Computed values

tetragonal BiSi2TaO8 (I-4m2) was studied in PBE, where its volume per atom equals 11.8 Å^3/atom.
Within PBE, orthorhombic MnP (100) (Pnma) (7.8-Å-thick slab) is found to have a magnetic moment per atom of 1.00 μB per atom.
A phosphorus-for-sulfur substitution (site 2 of 3) in trigonal ZrHf2S6 (P-3m1) (on 1 of 24 sublattice sites) was studied in LDA (remark: doubtful), where its total spin moment per cell equals 0.004 μB and its maximum site-projected spin moment equals 0.001 μB.
Ti7C2N5 (C2/m) was studied in PBEsol, where its heat of formation equals -1.69 eV per atom.